Simulation summary

* N occupying a lattice site of Si with additional H near the interface between a film of Si₂N₂O and its Si(001) substrate, at a depth of 3.9 Å in the Si from interface 1: DFT (r2SCAN) (remark: one site in one model; an unsure charge correction; not checked against measurements) binding energy referenced to interstitial hydrogen 8.4 Å inside the silicon (positive when bound, Fermi level at the silicon valence band edge) 3.24 eV, E_b (relative to H_i at 8.4 Å depth in Si, E_F = E_V + E_g/2 of Si, positive if bound) 3.24 eV